Compound	Space group	Case	Method	Remark	Heat of solution without zero-point correction [eV]	Energy of solution corrected for zero-point vibrations using r2SCAN frequencies [eV]
NiSi	Pnma, No. 62	interstitial O (O_i), most stable site, O taken from H2O with release of H2	r²SCAN+rVV10 on rescaled r²SCAN geometries	not checked against measurements	2.43	2.22